Calculated properties

Q: What does r2SCAN+rVV10 give for a (110)-oriented Fr$_2$Ni$_3$Te$_4$ surface (Fmmm, #69) (slab thickness = 8.6 Å)?
A: The surface energy is 0.7 J/m².

Task: estimate the WC result for the (111) surface of Ca6Mg2N (Fm-3m) (11.8 Å film).
Answer: work function φ 3.3 eV

Task: estimate the DFT-r2SCAN result for a neutral Al antisite on the Ca site (4-fold site) in Ca$_4$ZnAl (P4/mmm, #123) (24-site supercell).
Answer: average outward movement of the atoms coordinating the defect site -0.671 Å and largest host-atom relaxation distance 0.675 Å

Q: What does PET-OMat-S (machine-learned potential) give for a neutral Hf-on-Si antisite (site 1 of 8) in Hf2TiNbSi8 (Pm) (24-atom cell, from the pure elements)?
A: The E$_f$ is 1.4 eV.

Q: What does optB88-vdW give for a P atom occupying a N lattice site (next to 6 Nb) in TiNb$_2$N$_3$ (P-6m2, #187) (1-in-12 replacement)?
A: The electronic DOS in a window of about ±0.4 eV centered on the Fermi energy is 0.449 states/eV per atom.

Task: estimate the BLYP result for a (11-20)-oriented RbCrSe$_2$ surface (R3m, #160) (slab thickness = 7.6 Å) (remark: doubtful: it includes the strain energy of another functional's geometry).
Answer: surface energy 0.2 J/m²

Task: estimate the DFT-HSE06 result for ordered Sr$_{0.5}$Ca$_{0.5}$O$_2$ (C2/m, #12).
Answer: formation energy from the elements -1.9 eV/atom

Task: estimate the DFT-HSE06 result for a (11-20)-oriented HfNbWC$_3$ surface (P3m1, #156) (slab thickness = 6.3 Å).
Answer: electronic DOS in a window of about ±0.2 eV centered on the Fermi energy 0.376 states/eV per atom